{"formula": "rhombohedral TaS2", "sg": "R-3m", "case": "two-dimensional (2D) nanosheet, 5-layer stack", "xc": "LDA (VWN)", "remark": "doubtful: it includes the strain energy of another functional's geometry", "cleaving energy [J m-2]": 0.26}
{"formula": "(111)-oriented L12 Ni3Pd surface", "case": "slab thickness = 6.3 Å", "xc": "PBE", "specific surface energy [J m-2]": 1.72}
{"formula": "(110)-oriented cubic ZrPdSn surface", "sg": "F-43m", "case": "slab thickness = 8.9 Å", "xc": "PBEsol", "electron work function [eV]": 4.00}
{"formula": "trigonal SnSi2CGe2", "sg": "P3m1", "xc": "PBEsol", "remark": "without LO-TO splitting", "ω_max(Γ) [cm^-1]": 716}
{"formula": "δ-Ni2Al3", "xc": "MEAM (force field)", "volume [Å³/atom]": 14.0}
{"formula": "WMo3TeS4Se3", "sg": "Pm", "xc": "LAK", "remark": "doubtful: it includes the strain energy of another functional's geometry", "mixing enthalpy with respect to Pm WMo3S5Se3 and Pm WMo3Te5Se3 [meV atom⁻¹]": 0.350}
{"formula": "trigonal Ru2PtNi", "sg": "P3m1", "xc": "PET-OMat-S (machine-learned potential)", "Hill-averaged shear modulus G_H [GPa]": 97.72, "Hill Young's modulus E_H [GPa]": 259.2, "elastic modulus C11 [GPa]": 413.3, "elastic modulus C12 [GPa]": 178.1, "elastic modulus C13 [GPa]": 159.2, "elastic modulus C33 [GPa]": 421.8}
{"formula": "(10-10)-oriented trigonal Co2PtSi6 surface", "sg": "P-3m1", "case": "slab thickness = 13.2 Å", "xc": "PBEsol", "mean nearest-neighbour distance [angstrom]": 2.283, "vertical distance between the film's topmost and bottommost nuclei [angstrom]": 11.97, "shortest nearest-neighbor distance [angstrom]": 2.216}
{"formula": "orthorhombic ZnSiH6", "sg": "Imma", "case": "F-for-H substitution (next to 1 Si), 1 out of 24", "xc": "PBE", "calculated largest energy gap near the Fermi level [eV]": 1.529, "calculated E_gap (HOMO-LUMO) [eV]": 1.529}
{"formula": "trigonal Cd3ZnSe4", "sg": "P3m1", "xc": "PBEsol", "unit cell dimension a [angstrom]": 4.214, "unit cell dimension c [angstrom]": 13.90, "ρ [g/cc]": 5.583, "mean nearest-neighbour distance [angstrom]": 2.562, "shortest nearest-neighbor distance [angstrom]": 2.444}
{"formula": "C15 ZrMo2", "case": "Hf-for-Zr substitution, 1 out of 8", "xc": "r2SCAN", "remark": "doubtful: it includes the strain energy of another functional's geometry", "substitutional energy [eV]": -0.10}
{"formula": "monoclinic HfSn2S5Se", "sg": "Cm", "case": "two-dimensional (2D) nanosheet, 2-layer stack", "xc": "LDA", "remark": "doubtful", "electron affinity [eV]": 5.87}
{"formula": "SnSSe", "case": "neutral Sn vacancy (next to 4 S and 2 Se) in a sheet, 27-atom simulation cell", "xc": "HSE06", "calculated largest energy gap near the Fermi level [eV]": 2.211, "calculated E_gap (HOMO-LUMO) [eV]": 2.211}
{"formula": "(11-20)-oriented rhombohedral GdEuO2 surface", "sg": "R3m", "case": "slab thickness = 7.7 Å", "xc": "PBE", "magnetic moment [μ_B/atom]": 3.50}
{"formula": "tetragonal HfTi3O8", "sg": "I-42m", "xc": "PBE", "remark": "doubtful: it includes the strain energy of another functional's geometry", "mixing enthalpy with respect to P42/nmc HfO2 and P42/nmc TiO2 [meV atom⁻¹]": -11.29}
{"formula": "hexagonal InAlTe2", "sg": "P-6m2", "xc": "rev-vdW-DF2", "E_f [eV/atom]": -0.32}